First-principles data

| Formula | Symmetry | System | Functional | Remark | Smallest-magnitude principal value of the ⁴⁵Sc hyperfine tensor [MHz] | Middle-magnitude principal ⁴⁵Sc HFCC [MHz] | Principal ⁴⁵Sc hyperfine coupling constant (largest in magnitude) [MHz] | Core-polarization contribution to the ⁴⁵Sc isotropic hyperfine coupling constant [MHz] |
|---|---|---|---|---|---|---|---|---|
| hafnium zirconium oxide HfZrO4 | No. 7 | (Sc(Hf) + Ta(Hf)) complex, polar orthorhombic phase, Hf and Zr in alternate (001) planes, charge +1, spin 1/2, about C1 symmetry, nucleus: Sc with 7 O at 2.11 to 2.42 Å, part of the defect, 2.16 Å from the atom with the most spin | HSE06 hybrid DFT | transition-metal guests' couplings missed their lab check | -14.4 | -14.7 | -15.5 | 1.41 |
| rock salt MgO | - | (Sc(Mg) + Sc(Mg)) complex, charge 0, spin 1, about D2h symmetry, nucleus: Sc with 6 O at 2.17 to 2.25 Å, part of the defect and with the most spin, mean of 2 alike | HSE06 hybrid DFT | transition-metal guests' couplings missed their lab check; the orbital term is left out, and may be large | 15.2 | -19.9 | -21.7 | -62.1 |